First-principles data

Formula  Space group  Method  D_calc [g/cc]  Energy above the convex hull of competing phases [meV/atom]  Crystal binding energy relative to isolated atoms [eV atom⁻¹]  D(EF) [per eV per atom]
Pt₄RbSb₂  Cmmm, #65  DFT (r2SCAN)  11.07  19  4.47  0.41